First-principles data

Q: What does r2SCAN+rVV10 give for H at an interstitial site in LiSi2As3 in Cc?
A: The interstitial hydrogen binding energy is -0.88 eV, the effective volume of one added hydrogen atom is 7.9 Å³ and the change in total cell magnetisation on addition of one hydrogen atom is 0.00 Bohr magnetons.

Q: What does r2SCAN+rVV10 give for NaAgF4 in Cmc21?
A: The ρ_calc is 4.31 g/cm³, the E_compound − E_competing phases is 62 meV per atom and the cohesive energy (E_coh) is 3.15 eV per atom.
When NaAgF4 (KBrF4 type, I4/mcm) is measured, the density is 4.23 g/cm³ (powder, X-ray density).

Q: What does G₀W₀@r2SCAN give for Li2HfI6 in R-3?
A: The calculated G0W0 band gap is 3.93 eV.

Task: estimate the r2SCAN meta-GGA result for LuGe2 in I41/amd.
Answer: ρ_calc 8.82 g/cm³, E_compound − E_competing phases 12 meV per atom, cohesive energy (E_coh) 4.60 eV per atom and density of states at the Fermi energy 0.39 per eV per atom

Task: estimate the r2SCAN meta-GGA result for Fe2Co4IrPt8Al in P4/mmm.
Answer: enthalpy of formation -0.29 eV per atom

Task: estimate the G₀W₀@r2SCAN (with r2SCAN's spin-orbit coupling added) result for CdGeO3 ilmenite in R-3.
Answer: calculated G0W0+SOC direct band gap 3.91 eV and calculated energy of the minimum direct gap above Eg in G₀W₀ with SO coupling 0.17 eV

Task: estimate the r2SCAN meta-GGA result for MgMo9Zn7Al18Ge in P1.
Answer: net magnetic moment μ 0.00 Bohr magnetons per atom

Q: What does r2SCANh give for LaLu14AgBi16O48 in P1 (ISPIN = 1)?
A: The ρ_calc is 9.10 g/cm³.